First-principles data

amorphous Si₃N₄ with 4.3×10¹⁴ cm⁻² NH₂ and 4.3×10¹⁴ cm⁻² NH, bis(ethylcyclopentadienyl)ruthenium adsorbed on a full inhibitor layer of butyltrihydroxysilane (bound by Si(nBu)(OH)3 + NH2* → SiC4H11O3* + NH3; 3.4 per nm²), supercell area of 1.16 nm²; transition-state theory on r2SCAN+rVV10 (remark: not checked against measurements; one patch of a glass that a learned potential made; the slab has a lower form; with estimated vibrations); Arrhenius E_a for molecular desorption at 250 °C 0.84 eV; log10 of the attempt frequency for molecular desorption in s⁻¹ at 250 °C 18.2; log10 of the molecular desorption rate constant in s⁻¹ at 150 °C 8.2; log10 of the molecular desorption rate constant in s⁻¹ at 250 °C 10.1; log10 of the molecular desorption rate constant in s⁻¹ at 350 °C 11.4
a-HfO₂ with a surface OH coverage of 6.7 per nm², tetrakis(tert-butoxo)hafnium adsorbed on a full inhibitor layer of butanethiol (bound by BuSH + OH* → C4H9S* + H2O; 3.3 per nm²), supercell area of 1.19 nm²; transition-state theory on r2SCAN+rVV10 (remark: not checked against measurements; crowded by its periodic images; one patch of a glass that a learned potential made; with estimated vibrations); Arrhenius E_a for molecular desorption at 250 °C 0.94 eV; log10 of the attempt frequency for molecular desorption in s⁻¹ at 250 °C 20.8; log10 of the molecular desorption rate constant in s⁻¹ at 150 °C 9.6; log10 of the molecular desorption rate constant in s⁻¹ at 250 °C 11.7
clean Ru(0001), tricarbonyl(trimethylenemethane)ruthenium adsorbed, supercell area of 1.01 nm²; transition-state theory on r2SCAN+rVV10 (remark: the adsorbed molecule has a nearly broken bond); Arrhenius E_a for molecular desorption at 250 °C 4.29 eV; log10 of the attempt frequency for molecular desorption in s⁻¹ at 250 °C 18.9; log10 of the molecular desorption rate constant in s⁻¹ at 150 °C -32.3; log10 of the molecular desorption rate constant in s⁻¹ at 250 °C -22.5; log10 of the molecular desorption rate constant in s⁻¹ at 350 °C -15.8; log10 of the molecular desorption rate constant in s⁻¹ at 450 °C -11.1
clean W(110), pyridine adsorbed, supercell area of 1.13 nm²; transition-state theory on rev-vdW-DF2//r2SCAN+rVV10 (remark: this method missed its lab check on desorption); Arrhenius E_a for molecular desorption at 250 °C 2.90 eV; log10 of the molecular desorption rate constant in s⁻¹ at 150 °C -16.1; log10 of the molecular desorption rate constant in s⁻¹ at 250 °C -9.5; log10 of the molecular desorption rate constant in s⁻¹ at 350 °C -5.0; log10 of the molecular desorption rate constant in s⁻¹ at 450 °C -1.8